Simulation summary

Q: What does r²SCAN give for the Sn impurity in a Σ3 [1-10](112) symmetric tilt boundary of FCC Ir (solute coverage of 1.38 nm⁻²) (remark: this method missed its lab check)?
A: The most negative segregation energy among the sites, from the most stable site in bulk Ir (negative = attractive) is -0.59 eV.